Relaxed structures from a DFT study of interstitial Li at the Ga core of the perfect 60° dislocation in GaAs (F-43m)

They can include metastable forms and reference structures, such as a clean host or a free molecule. Learned potentials proposed many of the starting structures, and made any amorphous part.

The defect in the dipole's cell (As288Ga288Li, charge -1), relaxed in r2SCAN:
577
Lattice="18.9511 -19.7375 -0.8986 22.6495 19.7375 0.508 0 0 16.0337" pbc="T T T"
As 24.885 -0.409 -0.169
Ga 27.126 0.538 -0.183
As 23.023 -3.697 0.023
Ga 18.331 -2.883 0.004
Ga 25.334 -2.855 0.04
Ga 23.182 -6.162 0.147
As 16.095 -3.76 0.087
As 20.65 -16.858 0.198
Ga 23.028 -16.024 0.199
As 23.19 -13.557 0.232
As 25.606 -10.271 0.233
Ga 20.926 -9.45 0.221
As 20.875 -6.988 0.165
As 27.957 -6.911 0.215
Ga 16.26 -6.201 0.222
As 30.331 -3.417 0.217
Ga 16.125 -16.037 0.254
As 16.275 -13.582 0.316
Ga 25.553 -12.762 0.251
Ga 18.578 -12.741 0.258
As 18.622 -10.285 0.263
Ga 27.953 -9.431 0.275
Ga 30.3 -5.98 0.281
Ga 14.057 -9.495 0.38
As 14.005 -7.07 0.386
Ga 11.643 -3.025 0.414
As 11.136 -0.65 0.387
As 11.774 -10.311 0.503
Ga 32.896 -2.755 0.465
Ga 9.471 -6.376 0.616
As 40.452 -0.439 0.636
As 33.583 -0.34 0.598
Ga 35.985 0.453 0.636
As 7.159 -7.056 0.72
As 9.469 -3.993 0.74
Li 30.725 0.417 0.682
As 36.462 2.879 0.821
Ga 5.171 -2.859 0.869
Ga 1.214 0.442 1.031
Ga 32.057 3.912 0.992
As 32.112 6.314 1.049
Ga 34.421 7.015 0.952
As 5.713 -0.442 1.066
Ga 8.137 0.328 1.064
As 8.822 2.743 1.137
As 29.919 2.854 1.154
Ga 29.81 10.272 1.159
Ga 11.355 3.452 1.269
As 11.313 6.005 1.254
Ga 13.648 6.928 1.333
Ga 27.562 7.073 1.25
As 13.653 9.451 1.282
As 27.516 9.494 1.26
Ga 16 10.273 1.349
As 16.063 12.759 1.346
Ga 25.33 13.587 1.335
As 18.401 6.151 1.415
As 25.312 6.179 1.364
Ga 20.709 6.979 1.412
As 20.666 9.442 1.377
Ga 22.972 10.278 1.352
As 23.026 12.736 1.375
Ga 18.425 13.555 1.387
As 18.631 16.017 1.439
As 25.504 16.04 1.411
As 14.442 -0.547 1.549
As 16.249 2.834 1.471
As 23.212 2.86 1.526
Ga 18.552 3.685 1.504
Ga 25.458 3.727 1.45
Ga 21.005 16.863 1.451
Ga 16.67 0.384 1.678
As 21.357 -0.442 1.763
Ga 23.614 0.42 1.761
As 28.388 -0.327 1.927
As 19.515 -3.719 2.029
Ga 21.79 -2.883 1.996
As 26.598 -3.659 2.085
Ga 14.928 -2.935 2.073
As 17.205 -16.883 2.244
Ga 19.538 -16.024 2.211
Ga 22.037 -12.735 2.237
As 22.089 -10.27 2.228
Ga 24.419 -9.452 2.227
As 17.415 -7.018 2.226
As 24.384 -6.978 2.167
Ga 19.693 -6.174 2.16
Ga 26.71 -6.132 2.198
Ga 28.933 -2.751 2.168
As 19.709 -13.566 2.255
Ga 15.172 -12.738 2.336
As 29.116 -10.311 2.299
Ga 17.477 -9.465 2.272
As 31.471 -6.87 2.32
As 15.193 -10.303 2.368
Ga 12.864 -6.276 2.407
Ga 33.854 -6.116 2.444
As 12.747 -3.862 2.396
Ga 10.628 -9.538 2.53
As 34.027 -3.634 2.485
Ga 36.465 -2.86 2.546
As 10.608 -7.137 2.591
As 37.014 -0.436 2.64
Ga 39.381 0.418 2.646
Ga 32.704 0.685 2.646
Ga 6.072 -6.212 2.748
As 6.158 -3.78 2.848
Ga 8.46 -3.099 2.787
Ga 35.438 3.778 2.853
As 35.533 6.201 2.933
As 2.28 -0.415 3.034
As 33.152 3.068 2.955
As 9.049 -0.731 3.091
Ga 4.655 0.436 3.068
As 5.207 2.864 3.101
Ga 7.654 3.622 3.135
Ga 28.816 3.81 3.138
Ga 30.973 7.085 3.074
As 30.956 9.493 3.136
Ga 30.379 0.43 3.221
As 7.759 6.115 3.162
As 28.711 6.243 3.206
Ga 10.138 6.896 3.237
As 12.665 2.705 3.312
As 24.11 9.452 3.348
Ga 12.484 10.333 3.265
Ga 26.391 10.304 3.278
As 26.422 12.74 3.323
Ga 13.144 0.232 3.431
As 26.613 2.877 3.445
Ga 14.985 3.637 3.431
As 14.875 6.124 3.361
As 21.879 6.157 3.421
Ga 17.204 6.966 3.404
Ga 24.162 7 3.368
As 17.177 9.444 3.363
Ga 19.507 10.263 3.38
As 19.57 12.729 3.391
Ga 21.9 13.564 3.388
As 22.1 16.022 3.448
Ga 24.435 16.89 3.43
As 19.761 2.856 3.534
Ga 22.038 3.698 3.511
As 17.893 -0.448 3.729
Ga 20.154 0.408 3.728
As 24.771 -0.447 3.812
Ga 27.003 0.438 3.813
As 23 -3.719 4.031
Ga 18.33 -2.884 4.012
Ga 25.303 -2.876 4.043
As 16.095 -3.76 4.095
As 20.649 -16.86 4.208
Ga 23.027 -16.025 4.209
As 23.189 -13.558 4.241
As 25.606 -10.271 4.241
Ga 20.92 -9.458 4.229
As 20.864 -6.999 4.173
As 27.958 -6.909 4.226
Ga 16.261 -6.201 4.23
Ga 23.17 -6.179 4.155
As 30.345 -3.397 4.225
Ga 16.117 -16.041 4.262
As 16.272 -13.588 4.324
Ga 25.553 -12.762 4.26
Ga 18.574 -12.746 4.267
As 18.617 -10.291 4.271
Ga 27.952 -9.428 4.285
Ga 30.299 -5.956 4.297
Ga 14.059 -9.492 4.388
As 14.006 -7.068 4.394
Ga 11.643 -3.027 4.42
As 11.137 -0.651 4.392
As 11.776 -10.302 4.511
Ga 32.927 -2.694 4.485
Ga 9.47 -6.379 4.622
As 7.158 -7.061 4.725
As 9.469 -3.995 4.747
As 40.441 -0.437 4.653
As 33.621 -0.305 4.677
Ga 35.98 0.425 4.669
As 36.464 2.859 4.826
Ga 5.171 -2.858 4.878
Ga 1.207 0.441 5.043
Ga 32.1 3.934 5.01
Ga 34.425 7.027 4.958
As 5.713 -0.441 5.075
Ga 8.137 0.329 5.073
As 8.823 2.744 5.145
As 32.115 6.331 5.054
As 29.85 3.131 5.214
Ga 27.568 7.044 5.228
Ga 29.809 10.266 5.161
Ga 11.357 3.452 5.277
As 11.313 6.005 5.262
Ga 13.649 6.928 5.34
As 13.654 9.451 5.288
As 27.52 9.473 5.255
Ga 25.33 13.588 5.343
Ga 25.453 3.726 5.426
As 18.402 6.151 5.423
As 25.311 6.175 5.366
Ga 20.71 6.979 5.419
As 20.667 9.442 5.385
Ga 16 10.276 5.357
Ga 22.972 10.278 5.358
As 23.026 12.736 5.382
As 16.062 12.764 5.356
Ga 18.423 13.559 5.397
As 25.504 16.04 5.42
As 16.249 2.834 5.48
As 23.208 2.857 5.532
Ga 18.552 3.684 5.512
As 18.625 16.023 5.451
Ga 20.999 16.865 5.462
As 14.443 -0.546 5.557
Ga 30.252 0.749 5.634
Ga 16.671 0.384 5.686
As 21.342 -0.446 5.781
Ga 23.596 0.415 5.779
As 28.159 -0.345 5.917
As 19.509 -3.723 6.039
Ga 21.784 -2.886 6.005
As 26.587 -3.661 6.088
Ga 14.929 -2.934 6.081
Ga 28.916 -2.721 6.143
Ga 19.536 -16.026 6.221
Ga 22.036 -12.737 6.245
As 22.087 -10.273 6.236
Ga 24.417 -9.455 6.235
As 17.412 -7.022 6.235
As 24.379 -6.983 6.175
Ga 19.689 -6.178 6.169
Ga 26.702 -6.133 6.203
As 17.204 -16.885 6.252
As 19.707 -13.567 6.263
Ga 15.166 -12.744 6.342
As 29.116 -10.312 6.307
Ga 17.473 -9.469 6.28
As 31.474 -6.877 6.323
As 15.19 -10.307 6.376
Ga 12.865 -6.273 6.415
As 12.747 -3.859 6.404
Ga 10.631 -9.53 6.538
Ga 33.853 -6.113 6.456
As 34.022 -3.633 6.501
As 10.609 -7.131 6.599
Ga 36.458 -2.86 6.565
As 37.012 -0.437 6.675
Ga 39.377 0.416 6.674
Ga 32.449 0.681 6.655
Ga 6.073 -6.214 6.753
Ga 8.462 -3.099 6.794
Ga 35.427 3.761 6.845
As 6.159 -3.781 6.855
As 35.526 6.19 6.936
As 2.279 -0.415 7.043
As 33.145 3.029 6.963
As 9.052 -0.731 7.098
Ga 4.655 0.436 7.077
As 5.207 2.864 7.109
Ga 7.654 3.621 7.144
Ga 30.981 7.1 7.083
As 30.959 9.506 7.144
Ga 28.73 3.919 7.207
As 7.759 6.114 7.17
As 28.694 6.325 7.248
Ga 10.138 6.895 7.245
As 12.667 2.705 7.321
Ga 12.485 10.33 7.272
Ga 26.395 10.295 7.275
As 26.425 12.734 7.326
Ga 13.147 0.234 7.441
Ga 14.987 3.637 7.441
As 14.876 6.124 7.369
As 21.88 6.157 7.429
Ga 17.205 6.966 7.412
Ga 24.162 7 7.372
As 17.177 9.444 7.37
As 24.111 9.451 7.354
Ga 19.508 10.263 7.388
As 19.571 12.729 7.399
Ga 21.9 13.563 7.395
Ga 24.435 16.889 7.439
As 19.762 2.856 7.544
As 26.57 2.918 7.467
Ga 22.038 3.7 7.518
As 22.1 16.021 7.456
As 17.888 -0.449 7.742
Ga 20.146 0.408 7.744
As 24.764 -0.432 7.846
Ga 26.975 0.502 7.823
As 23.003 -3.713 8.041
Ga 18.33 -2.884 8.022
Ga 25.306 -2.863 8.045
As 16.094 -3.759 8.104
As 20.65 -16.86 8.216
Ga 23.027 -16.026 8.217
As 23.189 -13.559 8.249
As 25.605 -10.273 8.249
Ga 20.92 -9.457 8.238
As 20.866 -6.997 8.182
As 27.954 -6.915 8.229
Ga 16.261 -6.2 8.239
Ga 23.171 -6.174 8.163
As 30.328 -3.42 8.207
Ga 16.114 -16.043 8.266
As 16.269 -13.588 8.331
Ga 25.552 -12.764 8.268
Ga 18.572 -12.747 8.274
As 18.617 -10.291 8.279
Ga 27.95 -9.432 8.292
Ga 30.295 -5.971 8.294
Ga 14.062 -9.489 8.395
As 14.007 -7.066 8.402
Ga 11.645 -3.024 8.43
As 11.139 -0.649 8.401
As 11.779 -10.298 8.518
Ga 32.877 -2.719 8.491
Ga 9.472 -6.374 8.631
As 33.481 -0.297 8.641
As 7.16 -7.053 8.734
As 40.449 -0.441 8.667
Ga 35.897 0.436 8.66
As 9.47 -3.991 8.756
As 36.453 2.86 8.827
Ga 5.173 -2.86 8.884
Ga 32.132 3.956 8.99
Ga 34.435 7.032 8.961
As 5.716 -0.443 9.081
Ga 8.139 0.328 9.079
Ga 1.213 0.44 9.056
As 32.124 6.347 9.061
As 8.824 2.743 9.153
As 29.884 3.138 9.179
Ga 29.811 10.275 9.171
Ga 11.356 3.452 9.285
As 11.313 6.005 9.27
Ga 13.649 6.927 9.349
Ga 27.549 7.092 9.264
As 13.655 9.449 9.296
As 27.514 9.508 9.277
Ga 25.332 13.584 9.348
As 18.403 6.151 9.432
As 25.303 6.194 9.384
Ga 20.711 6.979 9.428
As 20.668 9.441 9.393
Ga 16.001 10.273 9.365
Ga 22.974 10.277 9.366
As 23.028 12.734 9.389
As 16.064 12.76 9.363
Ga 18.425 13.555 9.407
As 25.506 16.037 9.425
As 16.251 2.835 9.491
As 23.197 2.863 9.55
Ga 18.555 3.685 9.524
Ga 25.431 3.749 9.454
As 18.628 16.018 9.461
Ga 21.002 16.861 9.472
As 14.444 -0.545 9.569
Ga 16.672 0.386 9.7
As 21.336 -0.444 9.8
As 28.253 -0.351 9.841
Ga 23.584 0.422 9.798
As 19.512 -3.72 10.049
Ga 21.787 -2.883 10.016
Ga 30.255 0.913 10.016
As 26.598 -3.65 10.092
Ga 14.93 -2.932 10.091
Ga 28.945 -2.759 10.146
Ga 19.536 -16.025 10.227
As 22.089 -10.269 10.244
Ga 24.419 -9.451 10.243
As 17.415 -7.018 10.243
As 24.384 -6.976 10.183
Ga 19.692 -6.174 10.178
Ga 26.711 -6.129 10.208
As 17.2 -16.885 10.257
As 19.707 -13.566 10.271
Ga 22.036 -12.735 10.253
As 29.116 -10.314 10.314
Ga 17.477 -9.465 10.288
As 31.473 -6.88 10.326
Ga 15.174 -12.737 10.351
As 15.194 -10.301 10.384
Ga 12.867 -6.271 10.425
As 12.748 -3.857 10.414
Ga 10.635 -9.527 10.546
Ga 33.853 -6.118 10.46
As 34.016 -3.635 10.497
As 10.611 -7.128 10.608
Ga 36.453 -2.861 10.567
As 36.973 -0.431 10.657
Ga 39.357 0.418 10.668
Ga 32.564 0.717 10.705
Ga 6.073 -6.211 10.764
Ga 8.461 -3.098 10.803
As 6.159 -3.779 10.864
Ga 35.454 3.779 10.852
As 35.533 6.204 10.945
As 2.288 -0.419 11.05
As 33.165 3.074 10.967
As 9.051 -0.73 11.107
Ga 4.661 0.435 11.085
As 5.209 2.864 11.118
Ga 30.991 7.109 11.092
Ga 7.655 3.621 11.152
Ga 28.757 3.919 11.199
As 7.759 6.114 11.178
As 28.706 6.325 11.247
As 30.961 9.513 11.153
As 12.666 2.706 11.329
Ga 10.138 6.894 11.253
Ga 12.485 10.327 11.279
Ga 26.389 10.311 11.298
As 26.423 12.746 11.341
Ga 13.144 0.234 11.449
Ga 14.986 3.637 11.449
As 14.875 6.124 11.377
As 21.878 6.16 11.443
Ga 17.205 6.965 11.421
Ga 24.156 7.009 11.391
As 17.178 9.442 11.378
As 24.109 9.458 11.368
Ga 19.509 10.26 11.397
As 19.573 12.725 11.407
Ga 21.903 13.56 11.404
Ga 24.439 16.886 11.446
As 26.594 2.923 11.465
Ga 22.039 3.703 11.539
As 22.104 16.018 11.464
As 19.763 2.858 11.56
As 17.893 -0.445 11.757
As 24.82 -0.426 11.835
Ga 20.153 0.412 11.765
Ga 27.04 0.511 11.791
As 23.014 -3.704 12.049
Ga 18.333 -2.88 12.032
As 16.097 -3.756 12.113
Ga 25.322 -2.862 12.057
As 20.649 -16.86 12.223
Ga 23.027 -16.025 12.224
Ga 20.924 -9.452 12.247
As 20.871 -6.991 12.19
As 27.955 -6.914 12.237
Ga 16.264 -6.197 12.248
Ga 23.178 -6.167 12.171
As 30.333 -3.43 12.223
Ga 16.124 -16.039 12.275
As 16.273 -13.584 12.341
As 23.189 -13.557 12.257
Ga 25.553 -12.763 12.276
Ga 18.576 -12.743 12.283
As 18.62 -10.287 12.288
As 25.605 -10.271 12.258
Ga 27.951 -9.433 12.299
Ga 30.299 -5.985 12.302
Ga 14.066 -9.485 12.404
As 14.009 -7.062 12.411
Ga 11.643 -3.024 12.438
As 11.137 -0.649 12.41
As 11.783 -10.291 12.528
Ga 32.875 -2.75 12.496
Ga 9.472 -6.376 12.641
As 7.16 -7.055 12.744
As 40.446 -0.44 12.658
As 33.521 -0.329 12.663
Ga 35.934 0.444 12.677
As 9.469 -3.992 12.765
As 36.463 2.868 12.838
Ga 5.173 -2.859 12.895
Ga 32.147 3.973 13.004
Ga 34.441 7.04 12.972
As 5.717 -0.442 13.092
Ga 8.14 0.329 13.09
Ga 1.212 0.44 13.054
As 32.129 6.363 13.074
As 8.824 2.743 13.162
As 29.893 3.18 13.203
Ga 29.812 10.274 13.183
Ga 11.356 3.452 13.294
As 11.313 6.005 13.279
Ga 27.558 7.076 13.274
As 13.654 9.449 13.304
As 27.518 9.497 13.284
As 18.401 6.152 13.441
As 25.31 6.189 13.39
Ga 13.649 6.927 13.357
Ga 20.708 6.981 13.44
As 20.666 9.442 13.404
Ga 16.001 10.27 13.372
Ga 22.972 10.279 13.379
As 23.027 12.736 13.401
As 16.064 12.757 13.367
Ga 18.425 13.554 13.412
Ga 25.33 13.589 13.362
As 25.506 16.04 13.437
As 16.247 2.835 13.499
Ga 18.55 3.686 13.533
Ga 25.463 3.744 13.475
As 18.628 16.018 13.462
Ga 21.003 16.862 13.476
As 14.439 -0.546 13.576
As 23.222 2.863 13.559
Ga 16.665 0.386 13.707
As 21.381 -0.433 13.807
Ga 23.647 0.426 13.812
As 28.29 -0.338 13.85
Ga 21.797 -2.876 14.026
Ga 30.279 0.962 14.009
As 19.52 -3.714 14.057
As 26.61 -3.642 14.105
Ga 14.929 -2.932 14.099
Ga 19.54 -16.023 14.235
As 24.39 -6.97 14.192
Ga 19.696 -6.169 14.187
Ga 26.718 -6.123 14.219
Ga 28.96 -2.756 14.166
As 17.205 -16.882 14.267
As 19.71 -13.564 14.28
Ga 22.039 -12.732 14.262
As 22.092 -10.266 14.253
As 29.116 -10.314 14.323
Ga 17.48 -9.461 14.298
Ga 24.423 -9.447 14.252
As 17.419 -7.015 14.252
As 31.473 -6.881 14.338
Ga 15.177 -12.733 14.361
As 15.196 -10.298 14.394
Ga 12.867 -6.271 14.434
As 12.747 -3.858 14.422
Ga 33.856 -6.128 14.466
As 34.024 -3.648 14.502
Ga 10.637 -9.527 14.558
As 10.611 -7.128 14.618
Ga 36.463 -2.867 14.573
As 37.011 -0.439 14.658
Ga 39.383 0.419 14.67
Ga 32.634 0.748 14.679
Ga 6.073 -6.213 14.774
Ga 8.461 -3.099 14.812
As 6.159 -3.78 14.874
Ga 35.466 3.789 14.864
As 33.176 3.098 14.983
As 35.536 6.21 14.956
As 9.05 -0.731 15.117
As 2.282 -0.415 15.055
Ga 4.657 0.436 15.092
As 5.208 2.864 15.125
Ga 30.992 7.112 15.112
Ga 7.654 3.621 15.16
As 7.759 6.114 15.186
As 30.964 9.514 15.165
As 12.664 2.705 15.338
Ga 28.829 3.919 15.321
As 28.713 6.324 15.26
Ga 10.137 6.894 15.262
Ga 12.485 10.326 15.288
Ga 26.391 10.303 15.305
As 26.423 12.74 15.349
As 14.874 6.125 15.387
As 21.879 6.158 15.448
Ga 17.203 6.966 15.43
Ga 24.161 7.001 15.401
As 17.176 9.443 15.388
As 24.11 9.452 15.376
Ga 19.507 10.262 15.406
As 19.571 12.727 15.415
Ga 21.901 13.563 15.413
Ga 13.142 0.233 15.458
As 26.635 2.94 15.484
Ga 14.984 3.638 15.458
Ga 22.042 3.701 15.541
As 22.102 16.021 15.471
Ga 24.437 16.89 15.455
As 19.764 2.858 15.561
As 17.893 -0.448 15.755
Ga 20.153 0.41 15.757
